Compound & Space group & Method & Remark & Energy of formation [eV/atom] & measured \\
\hline
α-GeSe & Pnma & PET-OMAD-S (machine-learned potential) & doubtful: it includes the strain energy of another functional's geometry & -0.20 & formation enthalpy = -50.3 kJ/mol (298.15 K) \\
C$_8$SiTi$_7$ & P3m1 & optB88-vdW & - & 0.22 & - \\
Co$_2$V & P-3m1 & DFT-PBE & - & 0.06 & - \\
Al$_3$GaIn$_2$N$_6$ & Cm & DFT-PBE & doubtful: it includes the strain energy of another functional's geometry & -0.63 & - \\
Hf$_3$Sb$_2$W$_3$ & R32 & PET-MAD-S 1.6 (machine-learned potential) & - & -0.02 & - \\
BaO$_6$PbSn$_2$ & Cm & DFT (LDA) & doubtful: it includes the strain energy of another functional's geometry & -2.13 & - \\
ordered Zr$_{1.5}$Hf$_{1.5}$N$_4$ & Imm2 & PET-OMAD-S (machine-learned potential) & - & -1.73 & - \\
Cd3HgZn2Se6 & P3m1 & PET-MAD-S 1.6 (machine-learned potential) & - & -0.69 & - \\
In$_3$Ni$_3$Sn$_2$ & Pm & SCAN & doubtful: it includes the strain energy of another functional's geometry & -0.03 & - \\
Ga$_3$Pb$_2$S$_2$ & R-3m & SCAN & doubtful: it includes the strain energy of another functional's geometry & 0.07 & - \\
C$_2$SiW & R3m & PET-OMAD-S (machine-learned potential) & - & 0.28 & - \\
In4PSb3 & Cm & LAK & doubtful: it includes the strain energy of another functional's geometry & -0.31 & - \\
AsCaIMg & Pmm2 & PBE+SOC & - & -0.96 & - \\
HfTa2Nb2C5 & Imm2 & DFT-PBE & - & -0.72 & - \\
CaMn2PbO6 & Amm2 & PBE+U & - & -2.02 & - \\
Ni$_3$Pd$_2$RuSi$_3$ & Amm2 & DFT-PBEsol & - & -0.63 & - \\
HfPtS$_4$ & P3m1 & rev-vdW-DF2 & - & -1.09 & - \\
Al2NAs & P-4m2 & DFT-PBEsol & - & -0.61 & - \\
CoFeIr$_2$Ti$_4$ & R-3m & RPBE & doubtful: it includes the strain energy of another functional's geometry & -0.62 & - \\
ordered Sn$_{0.25}$Si$_{0.75}$O$_2$ & C2/m & DFT-r2SCAN & - & -2.53 & - \\
CGePbSi & Pm & DFT-PBEsol & - & 0.57 & - \\
ordered Sn$_{0.3}$Ge$_{0.6}$Si$_{0.1}$ & R3m & PET-OMAD-S (machine-learned potential) & - & 0.06 & - \\
Co$_2$IrRh & R-3m & DFT-PBEsol & - & 0.07 & - \\
AlGaInSb$_3$ & Cm & DFT-PBE & - & -0.13 & - \\
HgPb$_3$Se$_4$ & R3m & PET-OMAD-S (machine-learned potential) & - & -0.27 & - \\
ordered Ta$_{0.75}$Nb$_{0.25}$C & C2/m & LAK & doubtful: it includes the strain energy of another functional's geometry & -0.66 & - \\
AsInO$_4$ & P3$_1$21 & DFT-r2SCAN & doubtful: it includes the strain energy of another functional's geometry & -1.52 & AsInO4 (phase not stated): formation enthalpy = -233.8 kcal/mol (298 K) \\
CoCrGe$_2$ & P2$_1$ & PET-OMat-S (machine-learned potential) & - & -0.08 & - \\
Mn$_{2}$CoAgSb$_{2}$ & R3m & DFT-PBE & - & 0.08 & - \\
Ag$_2$HgSiTe$_4$ & I-42m & DFT-r2SCAN & - & -0.14 & - \\
CsO$_6$Te$_2$ & Fd-3m & DFT-r2SCAN & - & -1.28 & - \\
Al$_4$As$_2$PSb & Pm & DFT-r2SCAN & doubtful: it includes the strain energy of another functional's geometry & -0.53 & - \\